Calculated properties

Task: estimate the SCAN+rVV10 result for a two-dimensional crystal of monoclinic Mo2S3Te (P2/m, no. 10) (1-layer-thick film) (remark: doubtful).
Answer: ionisation energy 6.27 eV